Simulation summary

[r2SCAN ΔSCF] monoclinic ZrO2 in P21/c, Ga on Zr's site next to N on O's site, charge +2, on the O site with 3 Zr at 2.05 to 2.16 Å, atom: Zr with 6 O at 2.03 to 2.25 Å and 1 N at 2.43 Å, 2.2 Å from the defect (remark: such values missed their lab check, which had only other elements): E_B(Zr 3d) − E_B(Zr 3d, perfect crystal) = 0.30 eV, initial-state Zr 3d binding-energy shift with respect to the pristine crystal = 0.40 eV, final-state contribution to the Zr 3d core-level shift relative to the perfect crystal = -0.10 eV
[PBEsol ΔSCF on HSE06 geometries] amorphous Al2O3 with an amorphous ZrO2 overlayer, Zr atom (bonded to 6 O at 2.10 to 2.22 Å; 2.2 Å from the defect's centre; 2.6 Å into the amorphous ZrO2 from the interface) at an O vacancy (charge 0; 1.9 Å into the amorphous ZrO2 from the interface) in a stack (remark: atoms' shifts narrowly missed their lab check; one small model of the interface): XPS binding-energy shift of Zr 3d from the same atom's defect-free value = -0.88 eV, initial-state component of the Zr 3d CLS vs. the same atom in the defect-free cell = -0.36 eV, screening part of the defect-induced Zr 3d core-level shift (same atom, with vs. without the defect) = -0.52 eV